Calculated properties

When hydrogen interstitial at the As-core Lomer edge dislocation in As1 Ga1 (F-43m) (Burgers vector 1/2⟨110⟩, line along ⟨110⟩, glide plane (001), core structure: 5/7 ring, one defect per 16.0 Å of line) is calculated with DFT (r2SCAN) (remark: the crystal between the cell's cores is strongly sheared), the distance from H to its nearest atom (in the bulk, charge +1) is 1.54 Å and the Löwdin charge of H (in the bulk, charge +1) is -0.03 e.